[MACE-MPA-0 (machine-learned potential)] Ag6Cu3Al2Sn4 (C2/m, No. 12) (remark: doubtful: it includes the strain energy of another functional's geometry): formation energy referenced to the I4/mmm phases of Ag2CuSn2 and Ag2CuAl2 = 41.67 meV per atom